DFT results

[LDA] monoclinic AlInSc2N4 (P2/m, No. 10), under biaxial strain of -0.5% in the (001) plane: a = 5.281 Å, lattice parameter b = 3.118 Å, cell parameter along the c axis = 5.438 Å, ρ_calc = 5.661 g/cm³, mean nearest-neighbour distance = 2.155 Å, distance from aluminum to the closest atom in its first coordination shell = 2.108 Å
[GGA-PBE] orthorhombic SnGeO4 (Cmmm, No. 65), under biaxial strain of -2% in the (001) plane: a = 6.396 Å, lattice parameter b = 6.512 Å, cell parameter along the c axis = 3.132 Å, ρ_calc = 6.500 g/cm³, mean nearest-neighbour distance = 1.933 Å, distance from oxygen to the closest atom in its first coordination shell = 1.869 Å
[GGA-PBEsol] tetragonal GaIn2Cu3Se6 (P-4m2, No. 115), under biaxial strain of -0.5% in the (001) plane: a = 4.023 Å, cell parameter along the c axis = 17.18 Å, ρ_calc = 5.755 g/cm³, mean nearest-neighbour distance = 2.429 Å, distance from selenium to the closest atom in its first coordination shell = 2.382 Å, largest Se–ligand distance in the first coordination shell = 2.606 Å
[GGA-PBEsol] HgZnS2 (P4/mmm): a = 3.737 Å, cell parameter along the c axis = 5.255 Å, ρ_calc = 7.469 g/cm³, mean nearest-neighbour distance = 2.627 Å
[GGA-PBE] trigonal Ga2InAs3 (P3m1, No. 156): a = 4.170 Å, cell parameter along the c axis = 10.24 Å, ρ_calc = 5.155 g/cm³, mean nearest-neighbour distance = 2.517 Å
[PBE+U] rhombohedral VRb2Te3O12 (R-3m, No. 166): a = 7.286 Å, cell parameter along the c axis = 17.40 Å
[r²SCAN] Mo3Si5C8 (P3m1), +0.75% biaxial strain in the (0001) plane: a = 3.125 Å, cell parameter along the c axis = 21.65 Å, ρ_calc = 4.754 g/cm³, mean nearest-neighbour distance = 1.925 Å, distance from silicon to the closest atom in its first coordination shell = 1.885 Å, largest Si–ligand distance in the first coordination shell = 1.951 Å
[GGA-PBEsol] 4H-ZnS (P6_3mc, No. 186): a = 3.786 Å, cell parameter along the c axis = 12.40 Å, ρ_calc = 4.205 g/cm³, mean nearest-neighbour distance = 2.320 Å, distance from zinc to the closest atom in its first coordination shell = 2.319 Å, largest Zn–ligand distance in the first coordination shell = 2.325 Å; vs measured: a = 3.82, c = 12.48 Å (4H); ZnS (wurtzite, P63mc): density = 4.0859 g/cm³ (298 K, X-ray diffraction)
[GGA-PBE] orthorhombic AgPtMo2 (Pmm2, No. 25), +2% uniaxial deformation along [001]: a = 2.734 Å, lattice parameter b = 4.533 Å, cell parameter along the c axis = 5.156 Å, ρ_calc = 12.86 g/cm³, mean nearest-neighbour distance = 2.734 Å, distance from platinum to the closest atom in its first coordination shell = 2.734 Å
[GGA-PBE] orthorhombic Re2YSiC (Cmcm, No. 63), under biaxial strain of +2% in the (001) plane: a = 4.032 Å, lattice parameter b = 11.14 Å, cell parameter along the c axis = 7.131 Å, ρ_calc = 10.40 g/cm³, mean nearest-neighbour distance = 2.221 Å, distance from silicon to the closest atom in its first coordination shell = 2.478 Å
[GGA-PBEsol] tetragonal SnPbSeTe (P4/mmm, No. 123): a = 4.396 Å, cell parameter along the c axis = 6.190 Å, ρ_calc = 7.393 g/cm³, mean nearest-neighbour distance = 3.095 Å
[GGA-PBEsol] cubic TiGe2TaO6 (Fm-3m, No. 225): a = 7.833 Å, ρ_calc = 6.498 g/cm³, mean nearest-neighbour distance = 2.111 Å, distance from tantalum to the closest atom in its first coordination shell = 1.973 Å, largest Ta–ligand distance in the first coordination shell = 1.973 Å
[GGA-PBEsol] alpha-CsPbI3 (Pm-3m), at 1 GPa: a = 6.159 Å, ρ_calc = 5.122 g/cm³, mean nearest-neighbour distance = 3.335 Å, distance from iodine to the closest atom in its first coordination shell = 3.080 Å, largest I–ligand distance in the first coordination shell = 3.080 Å, volumetric strain = -4.923 %; vs measured: CsPbI3 (cubic perovskite, Pm-3m) at ambient pressure: a = 6.289 Å
[GGA-PBE] orthorhombic AlGaIn2As4 (Pmm2, No. 25), under biaxial strain of +0.5% in the (100) plane: a = 4.198 Å, lattice parameter b = 4.236 Å, cell parameter along the c axis = 12.01 Å, ρ_calc = 4.868 g/cm³, mean nearest-neighbour distance = 2.568 Å, distance from indium to the closest atom in its first coordination shell = 2.652 Å
[GGA-PBE] Co2AgCu2 (R-3m), +1.2% biaxial strain in the (0001) plane: a = 2.663 Å, cell parameter along the c axis = 31.82 Å, ρ_calc = 8.992 g/cm³, mean nearest-neighbour distance = 2.524 Å, distance from copper to the closest atom in its first coordination shell = 2.561 Å, largest Cu–ligand distance in the first coordination shell = 2.786 Å
[r²SCAN] orthorhombic SnMgSiO5 (Amm2, No. 38), +0.8% uniaxial deformation along [001]: a = 9.816 Å, lattice parameter b = 3.689 Å, cell parameter along the c axis = 9.836 Å, ρ_calc = 4.683 g/cm³, mean nearest-neighbour distance = 1.866 Å, distance from silicon to the closest atom in its first coordination shell = 1.683 Å
[GGA-PBE] cubic Heusler GaMn3 (remark: not the ground state): a = 5.752 Å, ρ_calc = 8.187 g/cm³, mean nearest-neighbour distance = 2.491 Å, distance from manganese to the closest atom in its first coordination shell = 2.491 Å, largest Mn–ligand distance in the first coordination shell = 2.491 Å; vs measured: GaMn3 (D0_3, Fm-3m): a = 5.91 Å (cubic, out-of-plane parameter, film on V (001)); GaMn3 (tetragonal, I4/mmm): density = 7184 kg/m³, or 7.184 g/cm³ (300 K, from X-ray cell)
[GGA-PBE] rhombohedral Al2CS (R3m, No. 160), under biaxial strain of -1% in the (0001) plane: a = 3.421 Å, cell parameter along the c axis = 18.31 Å, ρ_calc = 2.632 g/cm³, mean nearest-neighbour distance = 2.036 Å, distance from carbon to the closest atom in its first coordination shell = 1.913 Å, largest C–ligand distance in the first coordination shell = 2.008 Å
[LDA] cubic Fe (Im-3m, No. 229), FM state: a = 2.750 Å, ρ_calc = 8.915 g/cm³, mean nearest-neighbour distance = 2.382 Å; vs measured: Fe (alpha, Im-3m): density = 7.874 g/cm³; Fe (bcc, Im-3m): a = 2.866 Å (polycrystal, 298 K, high-purity vacuum-melted iron)
[GGA-PBE] monoclinic Mo2S3 (P2_1/m, No. 11): a = 6.154 Å, lattice parameter b = 3.206 Å, cell parameter along the c axis = 8.670 Å, ρ_calc = 5.736 g/cm³, mean nearest-neighbour distance = 2.392 Å, lattice angle β of the conventional cell = 102.8 °; vs measured: density = 5.91 g/cm³ (288 K)
[PBE+D3(BJ)] Sb2SSeTe (R3m): a = 4.054 Å, cell parameter along the c axis = 28.27 Å, ρ_calc = 5.970 g/cm³, mean nearest-neighbour distance = 2.820 Å
[GGA-PBE] tetragonal Pb2ScSbO6 (P4/mmm, No. 123), under an applied pressure of 6 GPa: a = 5.710 Å, cell parameter along the c axis = 4.067 Å, ρ_calc = 8.481 g/cm³, mean nearest-neighbour distance = 2.157 Å, distance from antimony to the closest atom in its first coordination shell = 1.951 Å, largest Sb–ligand distance in the first coordination shell = 2.033 Å
[PBE+D3(BJ)] InGa3Te4 (P3m1), +3% biaxial strain in the (0001) plane: a = 4.253 Å, cell parameter along the c axis = 16.61 Å, ρ_calc = 5.326 g/cm³, mean nearest-neighbour distance = 2.651 Å, distance from indium to the closest atom in its first coordination shell = 2.624 Å, largest In–ligand distance in the first coordination shell = 2.844 Å
[GGA-PBEsol] tetragonal Al4Cu3Ni (P4/mmm, No. 123): a = 2.936 Å, cell parameter along the c axis = 11.67 Å, ρ_calc = 5.899 g/cm³, mean nearest-neighbour distance = 2.523 Å, distance from aluminum to the closest atom in its first coordination shell = 2.488 Å, largest Al–ligand distance in the first coordination shell = 2.978 Å
[rev-vdW-DF2] hexagonal AlB3N4 (P-6m2, No. 187), under an applied pressure of 2 GPa: a = 2.634 Å, cell parameter along the c axis = 24.72 Å, ρ_calc = 2.582 g/cm³, mean nearest-neighbour distance = 1.558 Å, distance from boron to the closest atom in its first coordination shell = 1.521 Å, largest B–ligand distance in the first coordination shell = 1.521 Å
[GGA-PBEsol] trigonal GaInPSb (P3m1, No. 156): a = 4.217 Å, cell parameter along the c axis = 14.01 Å, ρ_calc = 5.191 g/cm³, mean nearest-neighbour distance = 2.539 Å
[GGA-PBEsol] rhombohedral TiPbO3 (R3m, No. 160): a = 5.561 Å, cell parameter along the c axis = 6.897 Å, ρ_calc = 8.174 g/cm³, mean nearest-neighbour distance = 1.996 Å, distance from oxygen to the closest atom in its first coordination shell = 1.868 Å, largest O–ligand distance in the first coordination shell = 2.102 Å; vs measured: TiPbO3 (tetragonal, P4mm): density = 7.999 g/cm³ (single crystal)
[GGA-PBEsol] monoclinic Pt4GeSi3 (Pm, No. 6), -2% uniaxial deformation along [100]: a = 5.517 Å, lattice parameter b = 3.658 Å, cell parameter along the c axis = 5.992 Å, ρ_calc = 12.87 g/cm³, mean nearest-neighbour distance = 2.422 Å, distance from germanium to the closest atom in its first coordination shell = 2.492 Å
[GGA-PBE] tetragonal Sr2SbNbO6 (P4/mmm, No. 123): a = 4.184 Å, cell parameter along the c axis = 8.357 Å, ρ_calc = 5.514 g/cm³, mean nearest-neighbour distance = 2.218 Å
[GGA-PBE] orthorhombic SnGe (Fmmm, No. 69): a = 5.481 Å, lattice parameter b = 6.101 Å, cell parameter along the c axis = 11.52 Å, ρ_calc = 6.596 g/cm³, mean nearest-neighbour distance = 2.727 Å, distance from tin to the closest atom in its first coordination shell = 2.858 Å
[GGA-PBEsol] VTiO4, nanosheet: a = 2.909 Å, lattice parameter b = 5.077 Å, mean nearest-neighbour distance = 1.935 Å, thickness between the outermost atoms = 1.941 Å, distance from titanium to the closest atom in its first coordination shell = 1.949 Å, largest Ti–ligand distance in the first coordination shell = 1.971 Å
[r²SCAN] WMo7N8 (Cm): a = 10.04 Å, lattice parameter b = 5.731 Å, cell parameter along the c axis = 5.634 Å, ρ_calc = 9.909 g/cm³, mean nearest-neighbour distance = 2.150 Å, lattice angle β of the conventional cell = 90.06 °